Mg₃CdTe₄ (No. 215), oxygen substituting for tellurium, an ordered alloy | DD-RSH-CAM | shortest O–Mg bond length, q = +1: 1.89 Å | O off-site displacement, q = +1: 0.65 Å | shortest O–Mg bond length, q = 0: 1.94 Å | O off-site displacement, q = 0: 0.62 Å | shortest O–Mg bond length, q = -1: 1.93 Å | O off-site displacement, q = -1: 0.68 Å